First-principles data

We ran DFT (r2SCAN) on Bi1 K1 O12 P4 (P21/c, No. 14) and found that its V_zz(K) is -1.66 ×10²¹ V/m², its EFG asymmetry parameter η at the K site is 0.71, its K quadrupolar coupling magnitude is 2.42 MHz, its highest pure quadrupole resonance frequency of potassium is 1.31 MHz, its V_zz(Bi) is -13.1 ×10²¹ V/m² and its EFG asymmetry parameter η at the Bi site is 0.61.
We ran r2SCAN+rVV10 on Ag1 Ga1 Po1 Se1 (I212121, No. 24) and found that its CBM effective mass is 0.05 m₀.